Within r²SCAN, rhombohedral zinc chromium aluminum selenide (Zn2Cr3AlSe8) (R-3m) is found to have a maximum site-projected spin moment of 3.032 μ_B.
In substituting for Al (11-fold site) in Ba7Al13 (P-3m1) (1 in 26) was studied in HSE, where its substitutional energy equals -0.23 eV.
Re at the Y position in 2H-YCuO2 (1 in 8) was studied in HSE12, where its computed energy separation between the highest filled and lowest empty states equals 1.692 eV, its M_tot per cell equals 2 μ_B and its maximum site-projected spin moment equals 1.904 μ_B.
Within r²SCAN, As at the Si position in orthorhombic Ti5GeSi2 (Fmmm) (1 in 8) is found to have an average DOS within approximately ±0.4 eV of the Fermi level of 0.956 states/eV per atom.